Y4Te3SeF4 [Cm] by HSE06 => calculated electronic band gap 1.35 eV
Ge8SiC [Imm2], -3.6% biaxial strain in the (001) plane by mBEEF => electronic density of states near the Fermi level (within about 0.2 eV) 0.042 states/eV per atom